First-principles data

zirconium tantalum tungsten nitride ZrTa<sub>2</sub>WN<sub>4</sub> (Cmmm, No. 65), external pressure of 3 GPa by r2SCAN meta-GGA => density of states within about 0.2 eV of the Fermi level 0.396 states/eV per atom